Within r²SCAN+rVV10, the reaction [CHO2]* + Ru(tmm)(CO)3 → [CHO2]Ru(tmm)(CO)2* + CO (Ru(tmm)(CO)3 = tricarbonyl(trimethylenemethane)ruthenium) at a full inhibitor layer of HCOOH (bound by HCOOH → CHO2* + ½ H2; 5.6 per nm²) on clean TiN(100) (supercell area of 1.78 nm²) (remark: not checked against measurements) is found to have a reaction energy before product desorption, relative to the separated reactants of 1.40 eV and a ΔEr for non-interacting reactants going to non-interacting products of 1.41 eV.

Within r²SCAN-D4/SMD//B3LYP-D4, the reaction of Si(OH)₃(N(SiH₃)₂) with HCl in water to yield SiCl(OH)₃ and SiH₃(NHSiH₃) (un-ionized molecules at 1 M in pure water, without explicit solvation) (remark: checked against only a few measurements) is found to have a free energy of reaction ΔGr (T = 25 °C) of -33.7 kJ/mol.

Within PBEsol on HSE06 geometries, Ge on Zr's site in monoclinic ZrO2 (P21/c) (charge +1, spin 1/2, about C1 symmetry, nucleus: Zr with 7 O at 2.03 to 2.22 Å, 2.21 Å from the atom with the most spin) (remark: the isotropic part is numerically unsure by about 3 MHz; the isotropic part lacks core polarization) is found to have an isotropic hyperfine parameter a for zirconium-91 of 8.10 MHz.

The reaction O-H* + Ru(EtCp)2 → O-Ru(EtCp)* + EtCpH (Ru(EtCp)2 = bis(ethylcyclopentadienyl)ruthenium) at a full inhibitor layer of pivalic acid (bound by tBuCOOH + OH* → C5H9O2* + H2O; 2.8 per nm²), less one molecule per cell, on amorphous SiO₂ surface bearing 4.1 OH groups per nm² (supercell area of 1.45 nm²) was studied in rev-vdW-DF2//r²SCAN+rVV10 (remark: not checked against measurements; an unconfirmed saddle; one patch of a glass that a learned potential made; the slab has a lower form), where its saddle-point energy relative to the isolated reactants equals 1.20 eV and its Ea from the adsorbed state equals 2.10 eV.

A Ga atom (bonded to 6 O; 3.79 Å from the defect) at an O vacancy holding one H (charge -1; as H on metal; the missing O was bonded to 2 In and 1 Ga; nearest metals Ga at 1.8 Å, In at 2.2 Å, In at 2.2 Å, Ga at 3.4 Å and In at 3.5 Å) in amorphous InGaZnO_x (In/Ga/Zn molar ratio 2/3/1) was studied in r2SCAN (remark: such values missed their lab check; a learned potential made the glass; it may ionize in a larger cell; metals trap two of the electrons, and in HSE06 such forms are almost never as stable as charge +1; includes a lasting rearrangement of the glass), where its ⁷¹Ga quadrupolar coupling constant C_Q equals 9.0 MHz and its asymmetry parameter η of the electric field gradient tensor equals 0.87.

Within PW6B95-D3(BJ)//ωB97X-D3(BJ), the gas-phase reaction HfCl4 + SiH(OSiH3)3 → HfHCl3 + SiCl(OSiH3)3 (second reactant: a molecular model of a hydride; surface modeled: silica) (remark: not checked against measurements) is found to have a reaction enthalpy ΔHr (298 K) of 98.2 kJ/mol.

Within PBEsol, Al-Re divacancy in Al6Re (Cmcm) (remark: the same calculation in r2SCAN missed its lab check on diffusion in compounds; may depend on the cell's size) is found to have an effective defect formation energy in the stoichiometric compound at 300 °C of 1.94 eV.

the gas-phase dissociative ionization e⁻ + MoOCl → MoCl⁺ + O + 2 e⁻ was studied in B2GP-PLYP-D3(BJ)//ωB97X-D3(BJ) (remark: not checked against measurements), where its Eth (thermochemical, 0 K) equals 14.44 eV.

H interstitial in low-density amorphous InGaZnO₄ (5.24 g/cm³) (simulation cell of 168 atoms, sample ID 3) was studied in HSE06 (relaxed in HSE06) + transition-state theory with r²SCAN prefactors (remark: a learned potential made the glass; the activation energy is too high, to judge by measurements), where its activation energy for defect diffusion (charge +1, 100–400 °C) equals 1.18 eV and its log₁₀(D₀ / cm² s⁻¹) for charge state +1, 100–400 °C equals -2.6.

The reaction MoCl5 → MoCl4* + Cl* at a full inhibitor layer of trichloro(propyl)silane (bound by Si(nPr)Cl3 + H* → SiC3H7Cl2* + HCl; 2.7 per nm²) on amorphous Al₂O₃ surface bearing 7.2 OH groups per nm² (supercell area of 1.11 nm²) was studied in r²SCAN+rVV10 (remark: not checked against measurements; in the adsorbed product the ligand only bridges to the surface; one patch of a glass that a learned potential made; the slab has a lower form), where its reaction energy before product desorption, relative to the separated reactants equals 0.43 eV.

Within rev-vdW-DF2, the reaction Sc(CH3C(O)CHC(CH2)O)(acac)2* → Sc(acac)2* + CH3C(O)CHC(CH2)O* on Al/Sc-terminated Al3Sc(111) (acac: acetylacetonate) is found to have a TS Sc···O distance (bond cleavage) of 2.80 Å, a magnitude of the imaginary vibrational wavenumber at the saddle point, slab kept rigid of 53 1/cm, a net Bader charge on the adsorbate in the activated complex of -1.68 e and a zero-point energy correction to the forward activation energy of 0.03 eV.

Within r2SCAN, N on P's site next to a vacancy of P in zinc-blende GaP (F-43m) (in its lowest form at each charge) (remark: not checked against measurements) is found to have a relaxation volume at charge +3, Fermi level at the top of the valence band of -0.3 Å³, a defect relaxation volume in charge state +3 at EF = E_CBM of -9.4 Å³, a (dE_f/dε_∥)_min over orientations, (001) biaxial strain, tension positive, q = +3, EF = E_VBM of -44 meV/%, a biaxial strain coefficient of the defect formation energy ((001) plane, tensile positive), highest value over all orientations, charge state +3, Fermi energy at the valence-band edge of 24 meV/%, a strain derivative of the defect formation energy for uniaxial stress along [110] (tensile strain positive), charge state +3, EF at the VBM, minimum over defect orientations of -46 meV/% and an upper limit over orientations of the formation energy vs. tensile strain slope, uniaxial stress along [110], charge +3, Fermi energy at the valence band edge of 16 meV/%.

Within LDA on rescaled PBEsol geometries, the [011] step on the (100) surface of Cu (copper) (Fm3̄m) (unreconstructed, monatomic step, from vicinal (5 1̄ 1), terrace width 6.3 Å) (remark: the same calculation in r2SCAN+rVV10 missed its lab check) is found to have an E_step per period along the step of 184 meV and an E_step per unit length of 73.6 meV/Å.

an isolated pair of neutral Br and In atoms (lowest electronic state found, relative to the separate atoms) was studied in scalar-relativistic LDA (remark: not checked against measurements), where its pair potential V(r) at r = 1.3 Å equals 50.93 eV, its pair potential V(r) at r = 1.4 Å equals 32.64 eV, its pair potential V(r) at r = 1.5 Å equals 20.30 eV, its pair potential V(r) at r = 1.6 Å equals 11.88 eV, its pair potential V(r) at r = 1.8 Å equals 2.199 eV and its pair potential V(r) at r = 2 Å equals -2.220 eV.

A sulfur dopant on a silicon site (SSi) in B31 nickel monosilicide was studied in PBEsol (remark: not checked against measurements), where its Ω_rel equals 1.2 Å³, its formation energy sensitivity to equibiaxial tensile strain in the (001) plane, ∂E_form/∂ε equals -29 meV/% and its formation energy change per unit tensile strain under [100] uniaxial stress equals -1 meV/%.

LiPtAl2 (Fm-3m) (r2SCAN structure) was studied in HSE06, where its mean Fermi velocity vF equals 12.3 ×10⁵ m/s.

Within PBE0-D3(BJ), the gas-phase reaction Ir(iPr-amd)(CO)2 → Ir(CO)2 + iPr-amd (iPr-amd: N,N'-diisopropylacetamidinato) (remark: not checked against measurements; spin-orbit coupling is treated only roughly) is found to have a BDE_298 of 427.3 kJ/mol and a ΔS(298 K, 1 bar) for the reaction of 186 J/(mol K).

Ag on Zr's site in Zr (P63/mmc) was studied in optB86b-vdW on r²SCAN geometries (remark: not checked against measurements), where its dissolution energy of Ag, referenced to bulk Ag equals 0.08 eV.

the transition state of the gas-phase reaction Si(CH3)2(N(CH3)2)2 + C6H5OH → Si(CH3)2(OC6H5)(N(CH3)2) + HN(CH3)2 (singlet path; second reactant: a molecular model of a phenolic hydroxyl; surface modeled: an oxidised carbon mask, or a resist) was studied in ωB97X-D3(BJ), where its imaginary frequency ν‡ (absolute value) equals 75 1/cm and its sum of Hirshfeld charges on the atoms of the first reactant equals 0.36 e.

Within r2SCAN, a Ga atom (bonded to 4 O at 1.82 to 1.97 Å) in amorphous Ga-Zn oxide (Ga:Zn = 5:1) (defect-free, quenched sample 1) (remark: such values missed their lab check; a learned potential made the glass) is found to have a ⁷¹Ga quadrupolar coupling constant C_Q of 21.2 MHz and an asymmetry parameter η of the electric field gradient tensor of 0.88.

the gas-phase dissociative electron attachment e⁻ + GeCl2(OiPr) → GeCl(OiPr) + Cl⁻ was studied in B2GP-PLYP-D3(BJ)//ωB97X-D3(BJ) (remark: not checked against measurements), where its Eth (thermochemical, 0 K) equals -1.69 eV.

An ordered monolayer of the phosphonic acid C4H11O3P (R-PO(OH)2 → RPO3* + H2, R = butyl) on clean tungsten (110) surface (3.54 molecules per square nanometre, with 1 in the computational cell) was studied in rev-vdW-DF2 (remark: not checked against measurements), where its energy change per molecule on reaction of the gas with the uncoated surface (negative if energy is released) equals -3.60 eV, its energy change per unit area on reaction of the gas with the uncoated surface (negative if energy is released) equals -12.7 eV/nm² and its work function Φ of the uncoated substrate equals 5.11 eV.

Within r²SCAN on r²SCAN+rVV10 geometries, a Cl atom (in ClMoO2; bonded to Mo) of the adsorbed product of the step Ge-H* + MoO2Cl2 → Ge-MoO2Cl* + HCl on germanium (100) surface in the 2×1 reconstruction with one hydrogen atom bonded to each dimer atom (adsorbate coverage of 0.78 per nm²) (remark: the product may have lower forms; less sure, as electrons probably drifted into a level that the hole pulls down) is found to have an atoms-in-molecules (AIM) charge on Cl with the core vacancy present and its charge counted of 0.08 e and a screening electrons gained by the adsorbate with the core hole (Bader count, which overstates charge transfer) of 0.43.

Within LDA, Ba-doped polar orthorhombic HfO₂ (Pca2₁) with Ba on 3.12% of cation sites and charge-compensating vacancies on 1.56% of O sites (in-plane lattice fixed to the polar phase's (111) plane at +1% biaxial strain, most stable orientation of this phase, one Hf₃₁BaO₆₃ special quasirandom structure) (remark: not checked against measurements) is found to have an energy relative to the polar orthorhombic Pca2_1 film of 0.0 meV per formula unit.

Within LAK, interstitial O in a stack of monoclinic HfO₂(001) sandwiched between TiN(111) electrodes (0.9 Å from the outermost electrode layer at interface 1, areal density 6.3×10¹³ cm⁻²) (remark: one site in one model; not checked against measurements) is found to have a defect formation energy at the electrode Fermi level, referenced to O₂ molecules of -5.16 eV.

Within DD-RSH-CAM, molybdenum at an interstitial site (Moᵢ) in zinc-blende aluminum phosphide (F4̄3m) is found to have a minimum Mo–Al interatomic distance in charge state +3 of 2.63 Å, a minimum Mo–Al interatomic distance in charge state +2 of 2.52 Å, a minimum Mo–Al interatomic distance in charge state +1 of 2.50 Å and a minimum Mo–Al interatomic distance in charge state 0 of 2.48 Å.

Within PBEsol, erbium-doped tetragonal Hf₀.₅Zr₀.₅O₂ (space group P42/nmc) with Er on 6.25% of its cation sites and compensating vacancies on 1.56% of its O sites (in-plane lattice fixed to the polar phase's (001) plane at -2% biaxial strain, most stable orientation of this phase, one Hf₁₅Zr₁₅Er₂O₆₃ special quasirandom structure) (remark: the same calculation in r2SCAN+rVV10 missed its lab check) is found to have an εr^S (static, mean) of 38.7, a clamped static out-of-plane κ for a fourfold axis lying in the film plane of 48.0, a lowest principal static dielectric constant at constant strain of 22.0, a median principal value of the static relative permittivity tensor, constant strain of 44.6 and a largest principal static εr at constant strain of 49.5.

Within RPBE//r²SCAN+rVV10, the reaction Ni* + NbF5(g) → [1 Nb in Ni's place, with 3 F adsorbed]* + NiF2(g) at a top Ni atom (originally bonded to 5 O) on bare NiO(100) (1.38 nm² cell) (remark: not checked against measurements) is found to have a reaction energy of the conversion of 1.44 eV.

Within r2SCAN, an O dangling bond (backed by one Si) near the interface of SiO2 on Si(001) (3.8 Å into the amorphous SiO2 from interface 1, total charge 0, reaction: O-H → bare O + H on a nearby anion) (remark: one path at one site in one model; a route with other bond changes is lower; not checked against measurements) is found to have an energy barrier from the initial state to the transition state of 2.58 eV and a barrier height for the reverse reaction of 0.29 eV.

Within RPBE//rev-vdW-DF2, RuH(PF₃)₃/Ru(0001) (remark: the same calculation in rev-vdW-DF2 missed its lab check; some starts fell apart, so it may be short-lived) is found to have a formation energy relative to Ru(s), HF(g), PH₃(g) and H₂(g) of -5.15 eV.

a free-standing (011) film of 8 cation layers cut from monoclinic (P21/c) HfO2 (with 1 × (O replaced by 2 Cl) on each face per 37 Å² cell) was studied in r²SCAN on r²SCAN+rVV10 geometries (remark: not checked against measurements), where its surface energy γ (mean of both faces, relative to the crystal and free HCl and H2O at 0 K) equals 0.56 J m-2, its E_rel w.r.t. bulk monoclinic P21/c, HCl(g) and H₂O(g) at 0 K equals 163.7 meV per cation, its E_sub per substitution of 2 Cl for one O on the pristine slab, using HCl and producing H₂O (negative when energetically favoured) equals -2.766 eV and its magnitude of the vacuum-level offset between the two faces equals 0.00 eV.

an O vacancy with 2 N in place of 2 O beside it near the interface of amorphous HfO2 on amorphous In3GaZn2O8 (0.5 Å into the amorphous In3GaZn2O8 from interface 1) was studied in TASK (remark: one site in one model; the glass itself may hold the carrier; the defect moves or rebonds away from this site; a nearby site is lower; a lower state of another sort isn't counted; the same calculation in HSE06 missed its lab check), where its thermodynamic transition level ε(+4/0) relative to the valence band maximum of amorphous In₃GaZn₂O₈ equals 1.14 eV.